Calculated properties

With r²SCAN, we obtain for a chlorine-on-arsenic substitution in cubic InAl3As4 (P-43m) (an ordered alloy) a Bader charge on Cl for defect charge state q = +2 of -0.87 e and a Bader charge on Cl for defect charge state q = 0 of -0.94 e.